Simulation summary

Q: What does LDA give for TaRhNi<sub>2</sub> in No. 119?
A: The theoretical E<sub>g</sub> is 0.00 eV.

Task: estimate the GGA-PBEsol result for BaMgS<sub>2</sub>O<sub>8</sub> in No. 164.
Answer: min. optical phonon freq. at Γ (imag. as negative) -66.72 cm⁻¹, relative permittivity ε<sub>r</sub> (electronic contribution, averaged over directions) 2.570, orientationally averaged refractive index in the long-wavelength limit 1.603 and optical anisotropy Δn (n<sub>e</sub> − n<sub>o</sub>) -0.029

Q: What does optB88-vdW give for Ba<sub>2</sub>PtAl<sub>2</sub> in No. 166?
A: The ΔH<sub>f</sub> is -0.62 eV atom⁻¹.

Q: What does r²SCAN give for Ga3PAsSb in Imm2 (on the lattice of Al3PAsSb)?
A: The mean NN distance is 2.472 Å and the average of the 4 shortest interatomic distances from the Ga site is 2.502 Å.